[transition-state theory on optB88-vdW//r²SCAN+rVV10] bare Cu(110), reaction [C6H5N]H* + Hf(NMe2)4 → [C6H5N]Hf(NMe2)3* + HNMe2 (Hf(NMe2)4 = tetrakis(dimethylamido)hafnium) at a full inhibitor layer of aniline (bound by aniline → C6H6N* + ½ H2; 3.7 per nm²), less one molecule per cell,, 1.08 nm² cell, gas at 10 Pa (remark: not checked against measurements; with estimated vibrations): log10 of the site-normalised net rate (s⁻¹) at 150 °C, parallel reactions not considered = 1.5, log10 of the site-normalised net rate (s⁻¹) at 250 °C, parallel reactions not considered = 0.2, log10 of the site-normalised net rate (s⁻¹) at 350 °C, parallel reactions not considered = -0.7
[transition-state theory on optB88-vdW//r²SCAN+rVV10] bare Mo(110) surface, reaction HfCp2Me2 → HfC6H8* + C5H5* + CH3* (in which further bonds part too; HfCp2Me2 = bis(cyclopentadienyl)dimethylhafnium), 1.12 nm² cell, gas at 10 Pa (remark: r2SCAN+rVV10 missed its lab check on sticking probabilities; a higher saddle may lie on the way; other bonds change too; the adsorbed molecule has a nearly broken bond; the saddle covers only part of the step; with estimated vibrations): log10 of the site-normalised net rate (s⁻¹) at 150 °C, parallel reactions not considered = 4.1, log10 of the site-normalised net rate (s⁻¹) at 250 °C, parallel reactions not considered = 4.1, log10 of the site-normalised net rate (s⁻¹) at 350 °C, parallel reactions not considered = 4.1, log10 of the site-normalised net rate (s⁻¹) at 450 °C, parallel reactions not considered = 4.0
[transition-state theory on optB88-vdW//r²SCAN+rVV10] dried amorphous SiO2 surface exposing strained Si sites (free OH density 1.4 nm⁻²), reaction O-H* + Ru(tmm)(CO)3 → O-Ru(CO)3(tmm·H)* (Ru(tmm)(CO)3 = tricarbonyl(trimethylenemethane)ruthenium) at a full inhibitor layer of (dimethylamino)trimethylsilane (bound by SiMe3(NMe2) → SiC3H9* + C2H6N*; 0.7 per nm²), 1.45 nm² cell, gas at 10 Pa (remark: not checked against measurements; one patch of a glass that a learned potential made; the product can fall back, so it assumes a further step that takes 1 s; the slab has a lower form; with estimated vibrations): log10 of the site-normalised net rate (s⁻¹) at 150 °C, parallel reactions not considered = -3.9, log10 of the site-normalised net rate (s⁻¹) at 250 °C, parallel reactions not considered = -5.1, log10 of the site-normalised net rate (s⁻¹) at 350 °C, parallel reactions not considered = -6.5
[transition-state theory on optB88-vdW//r²SCAN+rVV10] O-precovered W(110) (θ = 0.5 ML, threefold hollows, 2×1 structure), reaction [C4H9S]* + MoCl5 → Cl* + [C4H9S]MoCl4 at a full inhibitor layer of butanethiol (bound by BuSH → C4H9S* + ½ H2; 5.3 per nm²), 1.70 nm² cell, gas at 10 Pa (remark: not checked against measurements; a higher saddle may lie on the way; an inhibitor lifts off the surface, over an unknown barrier; each molecule is taken to wait as the bound ion; from a constrained structure, not a true saddle; the adsorbed precursor is ionized, so this holds only at about one per cell; with estimated vibrations): log10 of the site-normalised net rate (s⁻¹) at 250 °C, parallel reactions not considered = -5.1, log10 of the site-normalised net rate (s⁻¹) at 400 °C, parallel reactions not considered = -4.1, log10 of the site-normalised net rate (s⁻¹) at 550 °C, parallel reactions not considered = -3.4
[transition-state theory on optB88-vdW//r²SCAN+rVV10] Si(110), with one H on each top Si atom, reaction MoCl5 → MoCl4* + Cl* (opening one of the surface's Si-Si bonds), 1.25 nm² cell, gas at 10 Pa (remark: r2SCAN+rVV10 missed its lab check on sticking probabilities; a higher saddle may lie on the way; a spin crossing wasn't calculated; other bonds change too; the product can fall back, so it assumes a further step that takes 1 s; with estimated vibrations): log10 of the site-normalised net rate (s⁻¹) at 150 °C, parallel reactions not considered = -14.1, log10 of the site-normalised net rate (s⁻¹) at 250 °C, parallel reactions not considered = -14.0, log10 of the site-normalised net rate (s⁻¹) at 350 °C, parallel reactions not considered = -14.0, log10 of the site-normalised net rate (s⁻¹) at 450 °C, parallel reactions not considered = -13.9
[transition-state theory on ωB97M-V//r²SCAN+rVV10] non-crystalline HfO2 with 6.7 surface OH groups per square nanometer, reaction [C6H5N]H* + ZnEt2 → [C6H5N]ZnEt* + C2H6 (ZnEt2 = diethylzinc) at a full inhibitor layer of aniline (bound by aniline + OH* → C6H6N* + H2O; 4.2 per nm²), 1.19 nm² cell, gas at 10 Pa (remark: not checked against measurements; one patch of a glass that a learned potential made; with estimated vibrations): log10 of the site-normalised net rate (s⁻¹) at 150 °C, parallel reactions not considered = -16.4, log10 of the site-normalised net rate (s⁻¹) at 250 °C, parallel reactions not considered = -13.6, log10 of the site-normalised net rate (s⁻¹) at 350 °C, parallel reactions not considered = -11.7
[transition-state theory on rev-vdW-DF2//r²SCAN+rVV10] bare Ru(0001) surface, reaction HfCp(NMe2)3 → C11H22HfN3* + H* (by C-H scission; HfCp(NMe2)3 = (cyclopentadienyl)tris(dimethylamido)hafnium) at a full inhibitor layer of octylphosphonic acid (bound by OctPO3H2 → PC8H18O3* + ½ H2; 5.7 per nm²), 1.57 nm² cell, gas at 10 Pa (remark: not checked against measurements; a structure isn't fully relaxed; a surface atom is drawn up, over an unknown barrier; from a constrained structure, not a true saddle; the final products' energy is unknown; with estimated vibrations): log10 of the site-normalised net rate (s⁻¹) at 150 °C, parallel reactions not considered = -108.2, log10 of the site-normalised net rate (s⁻¹) at 250 °C, parallel reactions not considered = -88.9, log10 of the site-normalised net rate (s⁻¹) at 350 °C, parallel reactions not considered = -75.7
[transition-state theory on rev-vdW-DF2//r²SCAN+rVV10] clean TiN(100) surface, reaction [C5HF6O2]* + Mo(CO)6 → [C5HF6O2]Mo(CO)5* + CO at a full inhibitor layer of hexafluoroacetylacetone (enol) (bound by Hhfac → C5HO2F6* + ½ H2; 2.8 per nm²), 1.78 nm² cell, gas at 10 Pa (remark: not checked against measurements; from a constrained structure, not a true saddle; its electronic state is in doubt; the final products' energy is unknown; with estimated vibrations): log10 of the site-normalised net rate (s⁻¹) at 150 °C, parallel reactions not considered = -61.2, log10 of the site-normalised net rate (s⁻¹) at 250 °C, parallel reactions not considered = -49.9, log10 of the site-normalised net rate (s⁻¹) at 350 °C, parallel reactions not considered = -42.2